Calculated properties

Formula & System & Theory & Remark & Result \\
\hline
a-InZnO (In:Zn = 1:3) & Zn atom (with a share of the trapped electrons; neighbours O at 1.91, 2.03 and 2.17 Å; nearest metal Zn at 2.55 Å; 1.9 Å from the defect) at an O vacancy holding one H (charge -1; as H on metal; the missing O was bonded to 1 In and 3 Zn; nearest metals Zn at 1.9 Å, Zn at 2.1 Å, Zn at 2.1 Å, In at 2.2 Å and Zn at 3.1 Å) & LAK on r2SCAN geometries & such values missed their lab check; a learned potential made the glass; it may ionize in a larger cell; metals trap two of the electrons, and in HSE06 such forms are almost never as stable as charge +1 & ⁶⁷Zn C_Q -24.7 MHz; asymmetry η$_{Q}$ of the quadrupole coupling tensor 0.75 \\
a-In–Ga–Zn–O with cation ratio In:Ga:Zn = 1:3:6 & Zn atom (bonded to 4 O; 3.29 Å from the defect) at interstitial H (charge -1; as H on metal; nearest metals Zn at 1.6 Å, Zn at 1.8 Å, Ga at 2.5 Å, Zn at 3.1 Å and Zn at 3.3 Å) & r²SCAN & such values missed their lab check; a learned potential made the glass; usually not the lowest form at this charge & ⁶⁷Zn C_Q -15.5 MHz; asymmetry η$_{Q}$ of the quadrupole coupling tensor 0.42 \\
a-InZnO (In:Zn = 1:5) & Zn atom (bonded to 4 O; 2.81 Å from the defect) at interstitial H (charge +1; as a hydroxyl; nearest metals Zn at 2.4 Å, Zn at 2.6 Å, Zn at 2.6 Å, Zn at 2.8 Å and Zn at 2.9 Å) & LAK on r2SCAN geometries & such values missed their lab check; a learned potential made the glass; includes a lasting rearrangement of the glass & ⁶⁷Zn C_Q 21.6 MHz \\
a-GaZnO (Ga:Zn = 1:5) & Zn atom (bonded to 4 O and 1 H; to 5 O without the defect; 2.09 Å from the defect) at an O vacancy holding one H (charge +1; as H on metal; the missing O was bonded to 1 Ga and 3 Zn; nearest metals Zn at 1.7 Å, Zn at 2.1 Å, Zn at 2.2 Å, Ga at 3.0 Å and Zn at 3.4 Å) & r²SCAN & such values missed their lab check; a learned potential made the glass & ⁶⁷Zn C_Q 17.3 MHz; asymmetry η$_{Q}$ of the quadrupole coupling tensor 0.75 \\
a-GaZnO (Ga:Zn = 1:2) & Zn atom (bonded to 4 O; to 5 O without the defect; 2.71 Å from the defect) at interstitial H (charge +1; as a hydroxyl; nearest metals Ga at 2.3 Å, Zn at 2.4 Å, Ga at 2.4 Å, Ga at 2.6 Å and Zn at 2.7 Å) & LAK on r2SCAN geometries & such values missed their lab check; a learned potential made the glass & ⁶⁷Zn C_Q 18.7 MHz \\
a-In–Ga–Zn–O with cation ratio In:Ga:Zn = 2:1:3 & Zn atom (bonded to 5 O; 2.41 Å from the defect) at interstitial H (charge -1; as a hydroxyl; nearest metals Zn at 2.4 Å, Ga at 2.4 Å, In at 2.6 Å, In at 2.8 Å and Zn at 3.0 Å) & LAK on r2SCAN geometries & such values missed their lab check; a learned potential made the glass; metals trap two of the electrons, and in HSE06 such forms are almost never as stable as charge +1; the sign means little, as η is near 1 & ⁶⁷Zn C_Q -25.3 MHz \\
a-InZnO (In:Zn = 2:1) & Zn atom (bonded to 4 O; 2.83 Å from the defect) at an O vacancy (charge +2; the missing O was bonded to 3 In; nearest metals In at 2.4 Å, In at 2.5 Å, Zn at 2.8 Å, In at 3.2 Å and In at 3.4 Å) & HSE06 on r2SCAN geometries & such values missed their lab check; a learned potential made the glass & ⁶⁷Zn C_Q -15.6 MHz \\
amorphous Ga-Zn oxide (Ga:Zn = 1:1) & Zn atom (bonded to 4 O; 2.92 Å from the defect) at an O vacancy holding one H (charge +1; as H on metal; the missing O was bonded to 2 Ga and 1 Zn; nearest metals Ga at 1.8 Å, Zn at 2.1 Å, Ga at 2.8 Å, Zn at 2.9 Å and Ga at 3.2 Å) & LAK on r2SCAN geometries & such values missed their lab check; a learned potential made the glass & ⁶⁷Zn C_Q -14.9 MHz \\
amorphous In-Zn oxide (In:Zn = 1:2) & Zn atom (bonded to 4 O; 2.37 Å from the defect) at interstitial H (charge -1; as a hydroxyl; nearest metals Zn at 2.4 Å, Zn at 2.4 Å, In at 2.6 Å, In at 2.7 Å and Zn at 2.7 Å) & HSE06 on r2SCAN geometries & such values missed their lab check; a learned potential made the glass; it may ionize in a larger cell; metals trap two of the electrons, and in HSE06 such forms are almost never as stable as charge +1; includes a lasting rearrangement of the glass & ⁶⁷Zn C_Q 20.4 MHz \\
amorphous InGaZnO$_{4}$ & Zn atom (bonded to 6 O; 3.83 Å from the defect) at an O vacancy with one H 2.4 Å away (charge -1; as H on metal; the missing O was bonded to 3 In and 1 Ga; the metals nearest to the vacant site are Ga at 1.4 Å, In at 1.9 Å, In at 2.1 Å, In at 2.5 Å and Ga at 3.4 Å) & LAK on r2SCAN geometries & such values missed their lab check; a learned potential made the glass; it may ionize in a larger cell; metals trap two of the electrons, and in HSE06 such forms are almost never as stable as charge +1 & ⁶⁷Zn C_Q 16.8 MHz \\
amorphous Ga-Zn oxide (Ga:Zn = 2:1) & Zn atom (bonded to 4 O; 2.52 Å from the defect) at interstitial H (charge -1; as a hydroxyl; nearest metals Ga at 2.5 Å, Zn at 2.5 Å, Ga at 2.5 Å, Ga at 2.7 Å and Ga at 2.8 Å) & r²SCAN & such values missed their lab check; a learned potential made the glass; metals trap two of the electrons & ⁶⁷Zn C_Q -13.3 MHz; asymmetry η$_{Q}$ of the quadrupole coupling tensor 0.30 \\
a-In–Ga–Zn–O with cation ratio In:Ga:Zn = 1:1:2 & Zn atom (with a share of the trapped electrons; neighbours O at 1.95, 2.00 and 2.13 Å; nearest metal Zn at 2.49 Å; 1.78 Å from the defect) at an O vacancy (charge 0; the missing O was bonded to 1 In, 1 Ga and 2 Zn; nearest metals Zn at 1.8 Å, In at 1.9 Å, Zn at 1.9 Å, Ga at 2.5 Å and Zn at 3.4 Å) & LAK on r2SCAN geometries & such values missed their lab check; a learned potential made the glass & ⁶⁷Zn C_Q 19.4 MHz; asymmetry η$_{Q}$ of the quadrupole coupling tensor 0.25 \\
amorphous In-Ga-Zn oxide (In:Ga:Zn = 5:1:6) & Zn atom (bonded to 5 O; 2.61 Å from the defect) at interstitial H (charge +1; as a hydroxyl; nearest metals Zn at 2.4 Å, Ga at 2.6 Å, Zn at 2.6 Å, Zn at 2.7 Å and In at 2.8 Å) & HSE06 on r2SCAN geometries & such values missed their lab check; a learned potential made the glass; the sign means little, as η is near 1 & ⁶⁷Zn C_Q -18.4 MHz \\
a-In–Ga–Zn–O with cation ratio In:Ga:Zn = 3:2:1 & Zn atom (bonded to 4 O and 1 H; to 5 O without the defect; 2.11 Å from the defect) at an O vacancy holding one H (charge -1; as H on metal; the missing O was bonded to 2 In, 1 Ga and 1 Zn; nearest metals Ga at 1.9 Å, Zn at 2.1 Å, In at 2.2 Å, In at 2.4 Å and In at 3.6 Å) & HSE06 on r2SCAN geometries & such values missed their lab check; a learned potential made the glass; it may ionize in a larger cell; metals trap two of the electrons, and in HSE06 such forms are almost never as stable as charge +1 & ⁶⁷Zn C_Q 19.0 MHz \\
a-GaZnO (Ga:Zn = 5:1) & Zn atom (bonded to 5 O; to 4 O without the defect; 3.83 Å from the defect) at an O vacancy holding one H (charge -1; as H on metal; the missing O was bonded to 3 Ga; nearest metals Ga at 1.8 Å, Ga at 1.8 Å, Ga at 2.5 Å, Ga at 3.4 Å and Ga at 3.7 Å) & HSE06 on r2SCAN geometries & such values missed their lab check; a learned potential made the glass; metals trap two of the electrons & ⁶⁷Zn C_Q 18.3 MHz \\
a-In–Ga–Zn–O with cation ratio In:Ga:Zn = 1:2:1 & Zn atom (bonded to 4 O; 3.68 Å from the defect) at an O vacancy (charge 0; the missing O was bonded to 2 Ga and 1 Zn; nearest metals Zn at 1.6 Å, Ga at 1.7 Å, Ga at 2.3 Å, Ga at 2.8 Å and Zn at 3.7 Å) & r²SCAN & such values missed their lab check; a learned potential made the glass & ⁶⁷Zn C_Q -27.0 MHz; asymmetry η$_{Q}$ of the quadrupole coupling tensor 0.45 \\